Computed values

According to r2SCAN+rVV10, CdTl2GePo4 (I-42m) has an energy of formation of -0.19 eV per atom. At the r2SCAN+rVV10 level, SbTeS3 (P2_1/m) shows an energy of formation of -0.05 eV per atom. According to DFT-r2SCAN, TiV2O4 (C2/m) has an energy of formation of -2.74 eV per atom. At the r2SCANh level, CsSrSiO3(OH) (P2_1) shows an energy of formation of -2.56 eV per atom. According to DFT-r2SCAN, CuTiPS5 (P-1) has an energy of formation of -0.79 eV per atom. According to DFT-r2SCAN, Ca2LaN2 (R-3m) has an energy of formation of -1.13 eV per atom. At the r2SCAN+rVV10 level, GaAlN2 (Pna21) shows an energy of formation of -1.19 eV per atom. At the DFT-r2SCAN level, BaNdAl3O7 (Cmm2) shows an energy of formation of -3.40 eV per atom. At the DFT-r2SCAN level, AlO(OH) (Pmn2_1) shows an energy of formation of -2.47 eV per atom. In experiments on AlO(OH) (boehmite, Cmcm), the formation enthalpy is -998.5 kJ/mol, or -2.587 eV/atom (298 K). At the DFT-r2SCAN level, LiCa2CuN2 (P42/mnm) shows an energy of formation of -0.76 eV per atom. At the HSEsol level, ordered Mg0.4Cd0.2Zn0.4Se (Imm2) shows an energy of formation of -1.04 eV per atom. According to DFT-r2SCAN, Sc2ZnGe2 (P4/mbm) has an energy of formation of -0.71 eV per atom. At the r2SCAN+rVV10 level, Bi10Te3 (R-3m) shows an energy of formation of -0.10 eV per atom. According to DFT-r2SCAN, C15 LaRh2 has an energy of formation of -0.72 eV per atom. At the DFT-r2SCAN level, Bi6RuO12 (R-3) shows an energy of formation of -1.21 eV per atom. According to DFT-r2SCAN, TaMo7 (C2/m) has an energy of formation of -0.07 eV per atom.